the gas-phase dissociative ionization e⁻ + YH(vinyl)2 → YH(vinyl) + C2H3⁺ + 2 e⁻ was studied in PBE0-D3(BJ)//ωB97X-D3(BJ) (remark: not checked against measurements), where its minimum energy thermochemically required for the reaction at 0 K equals 12.10 eV.

Within transition-state theory with Eckart tunneling on PBE0-D3(BJ)//ωB97X-D3(BJ), the metathesis reaction TiF$_4$ + SiH$_2$I$_2$ → TiF$_3$I + SiH$_2$FI in the gas phase (remark: not checked against measurements) is found to have a log10 of the bimolecular rate constant in cm³/(molecule·s) at 100 °C (high-pressure limit) of -24.0, a log10 of the bimolecular rate constant in cm³/(molecule·s) at 200 °C (high-pressure limit) of -22.0, a log10 of the bimolecular rate constant in cm³/(molecule·s) at 300 °C (high-pressure limit) of -20.6 and a log10 of the bimolecular rate constant in cm³/(molecule·s) at 400 °C (high-pressure limit) of -19.7.

Within scalar-relativistic r2SCAN, a free pair of neutral krypton and barium atoms (lowest electronic state found) is found to have a highest occupied molecular orbital (HOMO) energy at r = 1.4 Å of -2.61 eV, a highest occupied molecular orbital (HOMO) energy at r = 1.5 Å of -2.76 eV, a highest occupied molecular orbital (HOMO) energy at r = 1.6 Å of -2.33 eV, a highest occupied molecular orbital (HOMO) energy at r = 1.8 Å of -2.90 eV, a highest occupied molecular orbital (HOMO) energy at r = 2 Å of -2.84 eV and a highest occupied molecular orbital (HOMO) energy at r = 2.2 Å of -2.83 eV.

Within LAK on r2SCAN geometries, a Zn atom (bonded to 4 O; 3.97 Å from the defect) at an O vacancy holding one H (charge +1; as H on metal; the missing O was bonded to 2 In, 1 Ga and 1 Zn; nearest metals In at 2.0 Å, Zn at 2.1 Å, Ga at 2.2 Å, In at 2.8 Å and Zn at 3.2 Å) in am-InGaZnO$_4$ (remark: such values missed their lab check; a learned potential made the glass; the sign means little, as η is near 1) is found to have a C_Q (e²qQ/h) of ⁶⁷Zn of -18.4 MHz.

Within HSE06 on r2SCAN geometries, an O atom (bonded to 1 Ga and 3 Zn; 3.79 Å from the defect) at an O vacancy holding one H (charge -1; as H on metal; the missing O was bonded to 2 Ga and 2 Zn; nearest metals Ga at 1.4 Å, Ga at 1.7 Å, Ga at 2.1 Å, Ga at 3.0 Å and Ga at 3.6 Å) in amorphous Ga-Zn-O with Ga:Zn = 5:1 (remark: such values missed their lab check; a learned potential made the glass; metals trap two of the electrons, and in HSE06 such forms are almost never as stable as charge +1) is found to have a ¹⁷O C_Q of -2.92 MHz.

Within PBE0-D3(BJ)//ωB97X-D3(BJ), the Cl-loss channel forming ZrFCl⁻ in DEA to gaseous ZrFCl$_2$ (remark: not checked against measurements; a ground state's spin is unsure) is found to have a minimum energy thermochemically required for the reaction at 0 K of 4.19 eV.

Within r2SCAN+rVV10, SiMe3(OMe) adsorbed on bare anatase TiO2(101) (coverage 0.86 per nm², intact) is found to have a Bader charge on the adsorbate (net, positive for electron loss) of 0.07 e and a vacuum level shift upon adsorption of -0.95 eV.

interstitial O in amorphous In-Ga oxide (In:Ga = 2:1) (at a site where it rests at charge 0 as a peroxide ion, with O bonded to In at 2.26 Å, In at 2.35 Å, and O bonded to Ga at 1.93 Å, In at 2.21 Å, In at 2.40 Å) was studied in HISS (remark: a learned potential made the glass; not checked against measurements, and a related check on crystals missed; a single hole may be bound too weakly; one site in one model; includes a lasting rearrangement of the glass), where its (-/2-) double acceptor level below the conduction band equals 1.91 eV and its (-/2-) double acceptor level above the valence band equals 1.60 eV.

Within r2SCAN+rVV10, the reaction Si-O + NH3 → Si-NH2 + H-O of one molecule with one Si-O bond in porous low-k organosilicate glass (SiCOH) with two methyl groups per three Si atoms (simulated as Si$_{27}$C$_{18}$O$_{45}$H$_{54}$) (at one 1.64 Å bond picked for a low transition state, with the attacked Si bonded to 3 O and 1 C, and the leaving O to 2 Si at an angle of 128° to the bond, before the molecule comes) (remark: the glass is a bond-switching model) is found to have a net charge on the attacked Si by Bader partitioning of 3.14 e and a partial charge (Bader) on the leaving O of -1.64 e.

the reaction C2H5* → CH3CH* + H* on Si-terminated hexagonal MoSi2(10-11) was studied in harmonic transition-state theory on optB88-vdW//rev-vdW-DF2 (remark: the same calculation in rev-vdW-DF2 missed its lab check on barriers), where its log10 of the forward rate constant in s⁻¹ at 200 °C equals 4.7, its log10 of the forward rate constant in s⁻¹ at 300 °C equals 6.0, its log10 of the forward rate constant in s⁻¹ at 400 °C equals 7.0 and its log10 of the reverse rate coefficient in s⁻¹ per surface site at 300 °C, for unit coverages of the reacting species equals 5.4.

Within r2SCAN, the complex formed by a Mg-for-Ga substitution and a N vacancy in GaN (charge 0, atom: N with 3 Ga at 1.91 to 1.93 Å and 1 Mg at 2.00 Å, 2.0 Å from the defect) (remark: the vacancy's electrons may be shared out unevenly) is found to have a N Bader charge q (ground state) of -1.74 e and a defect-induced change in the Bader charge on nitrogen of -0.13 e.

Within r2SCAN+rVV10, a slab model of the monoclinic HfO$_2$ (010) surface (P21/c, free-standing, 6 cation layers) (with 1 HF taken up on each face per 26 Å² cell) (remark: not checked against measurements) is found to have a surface energy (mean of both faces, relative to the crystal and free HF at 0 K) of 0.52 J m⁻², an energy above the monoclinic bulk (space group P21/c), with HF referenced to the free molecule at 0 K of 142.1 meV per cation and a reaction energy per HF taken up by the bare film (negative if exothermic) of -2.101 eV.

the aqueous cleavage of the Y-O bond of Y(OH)F(H2O)-OY(OH)2(H2O) (a cluster model of Y2O3) by F⁻ (3 further explicit waters, etchant at 1 mol/L, an alternative to the lowest path found, a path on which the metal first binds the new group) was studied in PBE0-D3(BJ)/SMD//B3LYP-D4 (remark: this method missed its lab check; the metal has fewer neighbors than in many solids, so may react far more easily than its film; the metal may hold too few waters; ωB97M-V's barriers on metals are below measured ones; forms with a further bridge, which can be much lower, were left out), where its Δ‡G at 25 °C (greatest increase from the reactants or any preceding local minimum) equals 44.5 kJ mol⁻¹.

Within r2SCAN+rVV10, Gd-substituted polar orthorhombic ZrO$_2$ with Gd on 6.25% of cation sites and 1.56% of the O sites vacant to compensate it (clamped to the polar phase's (001) plane at -1% biaxial strain, in its own lowest orientation, one quasi-random Zr30Gd2O63 cell) (remark: not checked against measurements) is found to have a relative energy with respect to the ferroelectric Pca2_1 film of 0.0 meV per formula unit.

a layer of adsorbed N(CH$_3$)$_2$ on the Al-terminated γ-TiAl(110) slab (1.37 nm² cell) was studied in RPBE//rev-vdW-DF2 (remark: not checked against measurements; the surface itself rearranges), where its average formation energy per adsorbate at a coverage of 6.6 nm⁻², relative to gas-phase CH$_4$, NH$_3$ and H$_2$ equals 3.19 eV.

a single Al adatom on Ta(110) was studied in r2SCAN+rVV10, where its nearest-neighbour distance to Ta at the saddle point for the most facile hop equals 2.63 Å, its vertical distance above the clean surface's outermost atom at the saddle of the minimum-barrier hop equals 2.07 Å, its Bader charge at the saddle point for the most favorable hop equals 0.10 e and its magnitude of the adatom's Hirshfeld spin moment at the transition state of the lowest-barrier hop equals 0.00 μB.

Within ωB97M-V//ωB97X-D3(BJ), the dissociation of AlOF$_2$⁻ into AlF$_2$⁻ and O in the gas phase (remark: not checked against measurements) is found to have an energy change on dissociation at 0 K of 5.91 eV.

Within r2SCAN + Kubo-Greenwood on PBEsol geometries, randomly placed Ca vacancies in CaSi2 (R-3m) (6.1 per 100 lattice sites, or 18% of the Ca sites, atoms at rest, averaged over directions) (remark: not checked against measurements; over 15% unsure, as the sampled cells differ) is found to have a ρ$_{res}$ of 265 μΩ-cm and a ratio of residual resistivity ρ$_0$ to defect content of 44 μΩ cm per % of sites.

The reaction [C4H9O3P]H* + MoF6 → [C4H9O3P]MoF5* + HF at a full inhibitor layer of butylphosphonic acid (bound by BuPO3H2 → PC4H10O3* + ½ H2; 5.6 per nm²), less one molecule per cell, on bare TiN(100) (1.78 nm² cell, gas at 10 Pa) was studied in transition-state theory on optB88-vdW//r2SCAN+rVV10 (remark: not checked against measurements; from a constrained structure, not a true saddle; other bonds change too; the adsorbed precursor is ionized, so this holds only at about one per cell; the top may be a constrained point on the way into the layer; with estimated vibrations), where its log10 of the net rate per site in s⁻¹ at 250 °C, ignoring competing reactions equals 4.2, its log10 of the net rate per site in s⁻¹ at 400 °C, ignoring competing reactions equals 4.1 and its log10 of the net rate per site in s⁻¹ at 550 °C, ignoring competing reactions equals 4.1.

Within rev-vdW-DF2, the surface step CH$_3$NC(CH$_3$)NCH(ads) → CH$_3$NC(CH$_3$)N(ads) + CH(ads) on CsCl-structured RuSi(110) with mixed Ru/Si termination (remark: not checked against measurements) is found to have a surface reaction energy ΔE, each adsorbate in its own cell of 0.14 eV.

The reaction SiMe2(NMe2)2 → SiMe2(NMe2)* + NMe2* (SiMe2(NMe2)2 = bis(dimethylamino)dimethylsilane) on amorphous WO$_3$ with 4.1 × 10¹⁴ OH/cm² (model of W native oxide) (1.46 nm² cell) was studied in ωB97M-V//r2SCAN+rVV10 (remark: not checked against measurements; one patch of a glass that a learned potential made), where its reaction energy from the separated reactants to the adsorbed products equals -1.47 eV.

A Ni-for-Ge substitution in ordered Ge$_{0.25}$Si$_{0.75}$ (P$\bar{4}$m2, #115) (an ordered alloy) was studied in r2SCAN with HSE06 band edges (remark: this method missed its lab check on levels), where its E$_{ZPL}$ (hole capture, initial charge -1) equals 0.68 eV, its reorganization energy for hole capture by the q = -1 defect equals 0.12 eV, its average vibrational quantum for hole capture by a center of charge -1 equals 31 meV, its lower-bound estimate of the Huang–Rhys parameter S for hole trapping in charge state -1 equals 4.0, its classical hole capture barrier (q = -1) equals 0.62 eV and its emission bandwidth at room temperature for hole capture by a center of charge -1 equals 0.20 eV.

Within ωB97M-V/C-PCM//B3LYP-D4, the aqueous oxidation of the Si-Sb bond of SiH2(OH)-SbH2 (a cluster model of antimony-doped silicon) by H2O2 (3 further explicit waters, etchant at 1 mol/L, multistep oxidation) (remark: this method missed its lab check) is found to have a Gibbs free energy of the reactant complex relative to the separated reactants at 25 °C of 28.9 kJ mol⁻¹, a Gibbs free energy of the first intermediate (adduct) relative to the separated reactants at 25 °C of 79.9 kJ mol⁻¹, a Gibbs energy at 25 °C of the second transition state, where the silicon–antimony bond breaks, referenced to infinitely separated reactants of 72.8 kJ mol⁻¹, a ΔG(separated reactants → Int2) at 25 °C, with the bond cleaved and a new substituent on the central atom of 66.3 kJ mol⁻¹, a Gibbs energy of the third transition state relative to the separated reactants (Sb-O forms, O-O breaks and H transfer, 25 °C) of 88.8 kJ/mol and a relative Gibbs energy of the post-reaction complex (25 °C, separated reactants as zero) of -399.6 kJ mol⁻¹.

Within r2SCAN ΔSCF on r2SCAN+rVV10 geometries, a surface Ni atom (bonded to 4 Si, and to Cl and W of the adsorbate; 0.4 Å above the adsorbate-free surface's top heavy atom) beside reacted WCl6 (split into Cl4W (on Ni and Si) and 2 × Cl (on Si)) on bare NiSi(010), in the setting Pnma, whose b is the shortest axis (coverage 0.89 per nm²) (remark: its lab check passed, but had no case like this; the thin slab distorts; the surface is metastable, as it has a lower form; other products may be lower) is found to have a Ni 2p3/2 relative binding energy (substrate line set to zero) of -0.74 eV, a Ni 2p3/2 CLS in the initial-state approximation, relative to the substrate peak of -0.57 eV and a relaxation contribution to the Ni 2p3/2 chemical shift with respect to the substrate peak of -0.17 eV.

The band of the rock of CH3 bonded to Si (the highest in wavenumber of 3 such; 3 modes per cell) at the reacting site after the step O-H* + SiMe3(NMe2) → O-SiMe3* + HNMe2 on Si(100)-(2×1), with one OH and one H on each dimer, and every OH on the same side of the row (1.2 nm² cell) was studied in PBEsol (remark: the product may have lower forms), where its intensity-weighted band centre (harmonic) equals 831 1/cm.

AsH3 adsorbed on 4H-SiC(0001), with one OH on each top Si atom (coverage 1.02 per nm², intact) was studied in r2SCAN+rVV10 (remark: an idealized termination), where its Bader charge on the adsorbate (net, positive for electron loss) equals 0.02 e and its vacuum level shift upon adsorption equals -0.02 eV.

Within r2SCAN, an O atom (bonded to 3 In and 1 Zn; 2.65 Å from the defect) at interstitial H (charge -1; as H on metal; nearest metals Ga at 1.6 Å, Zn at 2.0 Å, In at 2.7 Å, Zn at 3.0 Å and Zn at 3.3 Å) in amorphous 4:2:3 indium-gallium-zinc oxide (remark: such values missed their lab check; a learned potential made the glass; usually not the lowest form at this charge) is found to have a ¹⁷O C_Q of 2.43 MHz and an asymmetry η$_Q$ of the quadrupole coupling tensor of 0.79.

Within LDA, a (100) superlattice of rutile TiO2 and HfO2 (2 and 1 cation planes in turn, stress-free, space group Pnn2, the ideal rutile cell's axes) (remark: not checked against measurements; the rutile cell can't hold a distortion that may lower it; the cell is polar, so this may be a frozen ferroelectric's response; undoped rutile TiO2 comes out much too soft) is found to have a point-charge polarization with formal ionic charges of 17.2 μC cm⁻².

the gas-phase reaction Zr(NMe2)4(NH3) → Zr(NMe2)4 + NH3 was studied in CCSD(T)//PBE0-D3(BJ) (remark: not checked against measurements), where its bond dissociation enthalpy at 298 K equals 43.1 kJ mol⁻¹.

Within HSE06 on r2SCAN geometries, an O atom (bonded to 2 In and 1 Ga; 3.48 Å from the defect) at an O vacancy (charge 0; the missing O was bonded to 2 In and 1 Zn; nearest metals In at 1.3 Å, In at 2.2 Å, Zn at 2.8 Å, Ga at 3.2 Å and In at 3.5 Å) in amorphous 3:1:1 indium-gallium-zinc oxide (remark: such values missed their lab check; a learned potential made the glass; includes a lasting rearrangement of the glass) is found to have a ¹⁷O C_Q of 4.72 MHz.

cubic rocksalt (B1) GaN with calcium and zirconium substituting 8.33% and 8.33% of the cations, respectively (stress-free, one quasi-random Ga40Ca4Zr4N48 cell) was studied in r2SCAN+rVV10, where its effective coordination number of Ga equals 4.6, its mean bond distance of Ga to its bonded neighbours equals 2.045 Å, its effective coordination number of Zr equals 5.6, its mean bond distance of Zr to its bonded neighbours equals 2.202 Å, its effective coordination number of Ca equals 5.8 and its mean bond distance of Ca to its bonded neighbours equals 2.396 Å.

Within r2SCAN-D4//ωB97X-D3(BJ), the gas-phase dissociative electron attachment e⁻ + TaOI2 → TaOI⁻ + I (remark: not checked against measurements; includes a large, rough spin-orbit shift) is found to have a minimum energy thermochemically required for the reaction at 0 K of 1.99 eV.